DFT results

According to r²SCAN, Al4P2BiSb (#115) has a D_calc of 4.125 g/cm³, an average distance from each atom to its closest neighbor of 2.491 angstrom, an a-axis lattice constant of 4.137 angstrom, a c lattice constant of 11.78 angstrom and a mean distance between the Al site and its first-shell neighbors of 2.500 angstrom.

Experimentally, NaLaTiO4 (P4/nmm) has a = 3.8 Å. According to HSE, NaLaTiO4 (P4/nmm) has a D_calc of 4.903 g/cm³, an average distance from each atom to its closest neighbor of 2.052 angstrom, an a-axis lattice constant of 3.858 angstrom, a c lattice constant of 12.46 angstrom and a mean bond length between the Na site and its 4 nearest neighbours of 2.217 angstrom.

According to r²SCAN, SrCu3Ag2 (#44) has a D_calc of 7.522 g/cm³, an average distance from each atom to its closest neighbor of 2.657 angstrom, an a-axis lattice constant of 4.976 angstrom, a b-axis length of 5.755 angstrom, a c lattice constant of 7.617 angstrom and a mean separation ⟨d⟩ between silver and its 6 closest neighbors of 2.738 angstrom.

At the HSE level, RbZnAs (#194) shows a D_calc of 4.322 g/cm³, an average distance from each atom to its closest neighbor of 2.872 angstrom, an a-axis lattice constant of 4.262 angstrom, a c lattice constant of 11.03 angstrom and a mean bond length between the Rb site and its 12 nearest neighbours of 3.696 angstrom.

At the r²SCAN level, LaPt3B (#221) shows a D_calc of 14.26 g/cm³, an average distance from each atom to its closest neighbor of 2.386 angstrom, an a-axis lattice constant of 4.407 angstrom and a mean bond length between the Pt site and its 2 nearest neighbours of 2.204 angstrom.

At the r²SCAN level, BaMgIn2 (Fm-3m) shows a D_calc of 5.436 g/cm³, an average distance from each atom to its closest neighbor of 3.386 angstrom, an a-axis lattice constant of 7.819 angstrom and a mean bond length between the Ba site and its 8 nearest neighbours of 3.386 angstrom.

Experimentally, ZrO2 (P42/nmc) has a density of 6.1 g/cm³ (tetragonal, high-temperature form) and a = 5.11 Å (tetragonal, face-centred fluorite-type cell). According to r²SCAN, tetragonal ZrO2 has a D_calc of 6.036 g/cm³, an average distance from each atom to its closest neighbor of 2.074 angstrom, an a-axis lattice constant of 3.601 angstrom, a c lattice constant of 5.228 angstrom and a mean bond length between the Zr site and its 7 nearest neighbours of 2.213 angstrom.

According to r²SCAN, Li3Ag (Cmmm) has a D_calc of 3.169 g/cm³, an average distance from each atom to its closest neighbor of 2.839 angstrom, an a-axis lattice constant of 5.844 angstrom, a b-axis length of 7.631 angstrom, a c lattice constant of 3.024 angstrom and a mean bond length between the Li site and its 12 nearest neighbours of 2.884 angstrom.